Computed values

| formula | system | theory | remark | average displacement of the anions with respect to the cations [Å] | average dynamical charge per anion along the switching path [e] |
|---|---|---|---|---|---|
| Hf<sub>0.5</sub>Zr<sub>0.5</sub>O<sub>2</sub>:Sr (Pca2₁, 3.12% cation-site substitution, 1.56% of O sites vacant for charge balance) | (001) thin film, in-plane biaxial strain -3%, one Zr<sub>16</sub>Hf<sub>15</sub>SrO<sub>63</sub> quasirandom supercell, homogeneous ferroelectric switching along the Pbcm path in which O²⁻ penetrates the cation planes | r2SCAN+rVV10 | - | 0.667 | -1.94 |
| polar orthorhombic (Pca21) ZrO2 with Al on 12.5% of the cation sites and compensating vacancies on 3.12% of the O sites, with the dopants filling adjacent cation planes in turn, normal to the polar phase's a axis | stress-free, Zr28Al4O62 cell, uniform polarization reversal with oxygen crossing the cation planes, through Pbcm | r2SCAN+rVV10 | the polar phase is strongly distorted | 0.876 | -2.01 |
| HfO<sub>2</sub>:Eu (Pca2₁, 6.25% cation-site substitution, 1.56% of O sites vacant for charge balance) | 0 GPa, one Hf<sub>30</sub>Eu<sub>2</sub>O<sub>63</sub> quasirandom supercell, spatially uniform +P to −P switching, cross-plane oxygen motion through Pbcm | r2SCAN+rVV10 | - | 0.699 | -2.04 |
| wurtzite AlN alloyed with In and La at 8.33% and 8.33% of the cation sites, respectively | zero stress, single Al<sub>40</sub>In<sub>4</sub>La<sub>4</sub>N<sub>48</sub> SQS, homogeneous polarization switching via the nonpolar h-BN-like phase | r2SCAN+rVV10 | - | 1.209 | -2.96 |
| polar orthorhombic (Pca21) HfO2 with Sr on 6.25% of the cation sites and Nb on 12.5% of the cation sites | stress-free, one quasi-random Hf26Nb4Sr2O64 cell, uniform polarization reversal through the tetragonal structure | r2SCAN+rVV10 | the tetragonal structure is distorted | 0.550 | -1.96 |
| polar orthorhombic (Pca21) HfO2 with Ce on 12.5% of the cation sites | (111) film at +2% biaxial strain, one quasi-random Hf28Ce4O64 cell, uniform polarization reversal with oxygen crossing the cation planes, through Pbcm | r2SCAN+rVV10 | - | 0.793 | -2.05 |
| Hf<sub>0.5</sub>Zr<sub>0.5</sub>O<sub>2</sub>:Ba (Pca2₁, 3.12% cation-site substitution, 1.56% of O sites vacant for charge balance) | (001) thin film, in-plane biaxial strain +3%, one Zr<sub>16</sub>Hf<sub>15</sub>BaO<sub>63</sub> quasirandom supercell, homogeneous ferroelectric switching along the Pbcm path in which O²⁻ penetrates the cation planes | r2SCAN+rVV10 | - | 0.757 | -2.12 |
| Hf<sub>0.5</sub>Zr<sub>0.5</sub>O<sub>2</sub>:Sc (Pca2₁, 12.5% cation-site substitution, 3.12% of O sites vacant for charge balance) | (001) thin film, in-plane biaxial strain -2%, one Hf<sub>14</sub>Zr<sub>14</sub>Sc<sub>4</sub>O<sub>62</sub> quasirandom supercell, homogeneous ferroelectric switching along the Pbcm path in which O²⁻ penetrates the cation planes | r2SCAN+rVV10 | the polar phase is strongly distorted | 0.802 | -1.97 |
| polar orthorhombic ZrO<sub>2</sub> (space group Pca2_1) with 6.25% of the cations replaced by Sr and 6.25% by W | no applied stress, Zr<sub>28</sub>Sr<sub>2</sub>W<sub>2</sub>O<sub>64</sub> quasirandom supercell (one configuration), homogeneous reversal via polar-spacer layer interchange | r2SCAN+rVV10 | - | 0.563 | -1.98 |
| polar orthorhombic (Pca21) HfO2 with Y on 12.5% of the cation sites, Ti on 6.25% of the cation sites and compensating vacancies on 3.12% of the O sites | stress-free, one quasi-random Hf26Y4Ti2O62 cell, uniform polarization reversal with oxygen crossing the cation planes, through Pbcm | r2SCAN+rVV10 | the polar phase is strongly distorted | 0.759 | -2.01 |
| wurtzite AlN alloyed with Mg and Ti at 16.7% and 16.7% of the cation sites, respectively | (0001)-oriented film at -3% epitaxial strain, biaxial, one Al<sub>32</sub>Mg<sub>8</sub>Ti<sub>8</sub>N<sub>48</sub> special quasirandom structure, uniform switching through the hexagonal layered (h-BN-type) phase | r2SCAN+rVV10 | - | 1.277 | -2.91 |
| wurtzite AlN alloyed with Mg and Ti at 8.33% and 8.33% of the cation sites, respectively | (0001)-oriented film at -2% epitaxial strain, biaxial, one Al<sub>40</sub>Mg<sub>4</sub>Ti<sub>4</sub>N<sub>48</sub> special quasirandom structure, uniform switching through the hexagonal layered (h-BN-type) phase | r2SCAN+rVV10 | - | 1.229 | -2.94 |
| HfO<sub>2</sub>:Sc (Pca2₁, 6.25% cation-site substitution, 1.56% of O sites vacant for charge balance) | biaxially strained (+3%) (111) film, single Hf<sub>30</sub>Sc<sub>2</sub>O<sub>63</sub> SQS, coherent polarization reversal by exchange of the polar and nonpolar spacer layers | r2SCAN+rVV10 | - | 0.448 | -1.92 |
| polar orthorhombic (Pca21) Hf0.5Zr0.5O2 with N on 3.12% of the anion sites and compensating vacancies on 1.56% of the O sites | (111) film at 0% biaxial strain, one quasi-random Hf16Zr16O61N2 cell, uniform polarization reversal with oxygen crossing the cation planes, through Pbcm | r2SCAN+rVV10 | - | 0.709 | -2.02 |
| HfO<sub>2</sub>:Be (Pca2₁, 3.12% cation-site substitution, 1.56% of O sites vacant for charge balance) | ε = 0% (biaxial), (111) film, Hf<sub>31</sub>BeO<sub>63</sub> SQS supercell, uniform P reversal along the tetragonal-mediated path | r2SCAN+rVV10 | the tetragonal structure is distorted | 0.541 | -1.95 |
| ZrO<sub>2</sub>:Tm (Pca2₁, 6.25% cation-site substitution, 1.56% of O sites vacant for charge balance) | 0 GPa, one Zr<sub>30</sub>Tm<sub>2</sub>O<sub>63</sub> quasirandom supercell, spatially uniform +P to −P switching, cross-plane oxygen motion through Pbcm | r2SCAN+rVV10 | - | 0.717 | -2.01 |
| polar orthorhombic HfO<sub>2</sub> (space group Pca2_1) with 6.25% of the cations replaced by Y and 6.25% by Nb | biaxially strained (-2%) (001) film, single Hf<sub>28</sub>Y<sub>2</sub>Nb<sub>2</sub>O<sub>64</sub> SQS, coherent polarization reversal by exchange of the polar and nonpolar spacer layers | r2SCAN+rVV10 | - | 0.600 | -2.03 |
| Hf<sub>0.75</sub>Zr<sub>0.25</sub>O<sub>2</sub>:La (Pca2₁, 6.25% cation-site substitution, 1.56% of O sites vacant for charge balance) | 0 GPa, one Hf<sub>23</sub>Zr<sub>7</sub>La<sub>2</sub>O<sub>63</sub> quasirandom supercell, spatially uniform +P to −P switching, tetragonal pathway | r2SCAN+rVV10 | the tetragonal structure is distorted | 0.524 | -1.95 |